* RuOF₄ + BH₃ → RuH(BH₂O)F₄ (addition, gas phase): ωB97X-D3(BJ) Hirshfeld charge on the Ru in the first reactant 1.00 e, B-H distance (reacting bond in the second reactant) 1.20 Å, B-H Mayer bond order (reacting bond in the second reactant) 0.98, Hirshfeld charge on the B in the second reactant 0.18 e
* gas-phase oxidative addition of SiH₂Cl₂ to Ru(tmm)(CO)₂ to give RuH(SiHCl₂)(tmm)(CO)₂, tmm: trimethylenemethane: ωB97X-D3(BJ) Hirshfeld charge on the Ru in the first reactant 0.34 e, Si-H distance (reacting bond in the second reactant) 1.47 Å, Si-H Mayer bond order (reacting bond in the second reactant) 0.94, Hirshfeld charge on the Si in the second reactant 0.35 e
* gas-phase oxygen transfer Ru(PhEt) + N2O → RuO(PhEt) + N2, PhEt: ethylbenzene: ωB97X-V Hirshfeld charge on the Ru in the first reactant 0.20 e
* gas-phase oxidative addition Ru(tmm)(CO)2 + HI → RuH(tmm)I(CO)2, tmm: trimethylenemethane: ωB97X-D3(BJ) Hirshfeld charge on the Ru in the first reactant 0.34 e, I-H distance (reacting bond in the second reactant) 1.61 Å, I-H Mayer bond order (reacting bond in the second reactant) 0.99, Hirshfeld charge on the I in the second reactant -0.06 e
* gas-phase reaction RuO4 + Si(NH2)(OSiH3)3 → RuO3(NHSi(OSiH3)3)(OH), second reactant: a molecular model of an amino group on oxide; surface modeled: silicon oxynitride: ωB97X-D3(BJ) Hirshfeld charge on the Ru in the first reactant 1.07 e, H-N distance (reacting bond in the second reactant) 1.01 Å, H-N Mayer bond order (reacting bond in the second reactant) 0.93
* the gas-phase oxidative addition Ru(tmm)(CO)2 + Si2H6 → Ru(SiH3)2(tmm)(CO)2, tmm: trimethylenemethane: ωB97X-D3(BJ) Hirshfeld charge on the Ru in the first reactant 0.34 e, Si-Si distance (reacting bond in the second reactant) 2.33 Å, Si-Si Mayer bond order (reacting bond in the second reactant) 0.95, Hirshfeld charge on the Si at the reaction site in the second reactant 0.2 e
* gas-phase oxidative addition Ru(C2H5)Cp(CO) + SiH2Cl2 → RuH(SiHCl2)(C2H5)Cp(CO): ωB97X-D3(BJ) Hirshfeld charge on the Ru in the first reactant 0.29 e, Si-H distance (reacting bond in the second reactant) 1.47 Å, Si-H Mayer bond order (reacting bond in the second reactant) 0.94, Hirshfeld charge on the Si in the second reactant 0.35 e
* the gas-phase oxidative addition Ru(cod)(CO)2 + NH3 → RuH(NH2)(cod)(CO)2, cod: 1,5-cyclooctadiene: ωB97X-D3(BJ) Hirshfeld charge on the Ru in the first reactant 0.24 e, N-H distance (reacting bond in the second reactant) 1.01 Å, N-H Mayer bond order (reacting bond in the second reactant) 1.00, Hirshfeld charge on the N in the second reactant -0.33 e
* gas-phase reaction Ru(C2H5)Cp(CO) + Si(CH3)(OSiH3)3 → Ru(Si(OSiH3)3)(C2H5)(CH3)Cp(CO), second reactant: a molecular model of a methyl; surface modeled: a low-k organosilicate: ωB97X-D3(BJ) Hirshfeld charge on the Ru in the first reactant 0.29 e, Si-C distance (reacting bond in the second reactant) 1.84 Å, Si-C Mayer bond order (reacting bond in the second reactant) 1.22, Hirshfeld charge on the Si at the reaction site in the second reactant 0.57 e
* RuO₄ + HI → RuO₃(OH)I (addition, gas phase): ωB97X-D3(BJ) Hirshfeld charge on the Ru in the first reactant 1.07 e, H-I distance (reacting bond in the second reactant) 1.61 Å, H-I Mayer bond order (reacting bond in the second reactant) 0.99
* gas-phase reaction RuO4 + Si(NH2)4 → RuO3(NHSi(NH2)3)(OH), second reactant: a molecular model of an amino group; surface modeled: silicon nitride: ωB97X-D3(BJ) Hirshfeld charge on the Ru in the first reactant 1.07 e, H-N distance (reacting bond in the second reactant) 1.01 Å, H-N Mayer bond order (reacting bond in the second reactant) 0.95
* the gas-phase oxidative addition Ru(CO)3 + SiH4 → RuH(SiH3)(CO)3: ωB97X-D3(BJ) Hirshfeld charge on the Ru in the first reactant 0.20 e, Si-H distance (reacting bond in the second reactant) 1.48 Å, Si-H Mayer bond order (reacting bond in the second reactant) 0.96, Hirshfeld charge on the Si in the second reactant 0.29 e
* oxidative addition Ru(CO)₄(g) + CH₃CH₂I(g) → Ru(C₂H₅)I(CO)₄(g): ωB97X-D3(BJ) Hirshfeld charge on the Ru in the first reactant 0.13 e, C-I distance (reacting bond in the second reactant) 2.13 Å, C-I Mayer bond order (reacting bond in the second reactant) 1.03, Hirshfeld charge on the C at the reaction site in the second reactant -0.08 e
* the gas-phase oxidative addition Ru(C2H5)Cp(CO) + NH3 → RuH(C2H5)(NH2)Cp(CO): ωB97X-D3(BJ) Hirshfeld charge on the Ru in the first reactant 0.29 e, N-H distance (reacting bond in the second reactant) 1.01 Å, N-H Mayer bond order (reacting bond in the second reactant) 1.00, Hirshfeld charge on the N in the second reactant -0.33 e
* the gas-phase addition RuO4 + CH3OH → RuO2(OHCH2O)(OH): ωB97X-D3(BJ) Hirshfeld charge on the Ru in the first reactant 1.07 e, H-C distance (reacting bond in the second reactant) 1.10 Å, H-C Mayer bond order (reacting bond in the second reactant) 0.99
* oxidative addition Ru(CH₂CHCHCH₂)(CO)₂(g) + HCl(g) → RuH(CH₂CHCHCH₂)Cl(CO)₂(g): ωB97X-D3(BJ) Hirshfeld charge on the Ru in the first reactant 0.31 e, Cl-H distance (reacting bond in the second reactant) 1.28 Å, Cl-H Mayer bond order (reacting bond in the second reactant) 0.99, Hirshfeld charge on the Cl in the second reactant -0.13 e
* gas-phase reaction Ru(tmm)(CO)2 + Si(OOH)(OSiH3)3 → RuH(OOSi(OSiH3)3)(tmm)(CO)2, second reactant: a molecular model of a hydroperoxide; surface modeled: silica; tmm: trimethylenemethane: ωB97X-D3(BJ) Hirshfeld charge on the Ru in the first reactant 0.34 e, H-O distance (reacting bond in the second reactant) 0.97 Å, H-O Mayer bond order (reacting bond in the second reactant) 0.96
* gas-phase reaction RuO4 + Si(OH)3(Si(OH)3) → RuO2(OSi(OH)3)2, second reactant: a molecular model of an oxygen vacancy, which is an Si-Si bond; surface modeled: silica: ωB97X-D3(BJ) Hirshfeld charge on the Ru in the first reactant 1.07 e, Si-Si distance (reacting bond in the second reactant) 2.32 Å, Si-Si Mayer bond order (reacting bond in the second reactant) 0.88, Hirshfeld charge on the Si at the reaction site in the second reactant 0.42 e
* the gas-phase oxygen transfer Ru(chd)(CO)2 + N2O → RuO(chd)(CO)2 + N2, chd: 1,3-cyclohexadiene: ωB97X-D3(BJ) Hirshfeld charge on the Ru in the first reactant 0.30 e, N-O distance (reacting bond in the second reactant) 1.18 Å, N-O Mayer bond order (reacting bond in the second reactant) 1.74, Hirshfeld charge on the N at the reaction site in the second reactant 0.22 e
* the gas-phase oxidative addition Ru(PhEt) + H2O → RuH(PhEt)(OH), PhEt: ethylbenzene: ωB97X-V Hirshfeld charge on the Ru in the first reactant 0.20 e
* gas-phase oxidative addition Ru(C2H5)Cp(CO) + Si2H6 → Ru(C2H5)(SiH3)2Cp(CO): ωB97X-D3(BJ) Hirshfeld charge on the Ru in the first reactant 0.29 e, Si-Si distance (reacting bond in the second reactant) 2.33 Å, Si-Si Mayer bond order (reacting bond in the second reactant) 0.95, Hirshfeld charge on the Si at the reaction site in the second reactant 0.2 e
* gas-phase oxidative addition of SiH₂Cl₂ to Ru(dmbd)(CO)₂ to give Ru(SiH₂Cl)(dmbd)Cl(CO)₂, dmbd: 2,3-dimethylbutadiene: ωB97X-D3(BJ) Hirshfeld charge on the Ru in the first reactant 0.30 e, Si-Cl distance (reacting bond in the second reactant) 2.04 Å, Si-Cl Mayer bond order (reacting bond in the second reactant) 1.18, Hirshfeld charge on the Si in the second reactant 0.35 e
* gas-phase reaction Ru(dmbd)(CO)2 + SiH3NHSiH3 → RuH(N(SiH3)2)(dmbd)(CO)2, second reactant: a molecular model of an imide bridge; surface modeled: silicon nitride; dmbd: 2,3-dimethylbutadiene: ωB97X-D3(BJ) Hirshfeld charge on the Ru in the first reactant 0.30 e, H-N distance (reacting bond in the second reactant) 1.01 Å, H-N Mayer bond order (reacting bond in the second reactant) 0.91
* gas-phase reaction Ru(C2H5)Cp(CO) + Si(OH)(NH2)3 → RuH(OSi(NH2)3)(C2H5)Cp(CO), second reactant: a molecular model of a silanol on nitride; surface modeled: silicon nitride: ωB97X-D3(BJ) Hirshfeld charge on the Ru in the first reactant 0.29 e, H-O distance (reacting bond in the second reactant) 0.96 Å, H-O Mayer bond order (reacting bond in the second reactant) 0.94
* RuO₄ + SiH₄ → RuO₂(SiH₃O)(OH) (addition, gas phase): ωB97X-D3(BJ) Hirshfeld charge on the Ru in the first reactant 1.07 e, H-Si distance (reacting bond in the second reactant) 1.48 Å, H-Si Mayer bond order (reacting bond in the second reactant) 0.96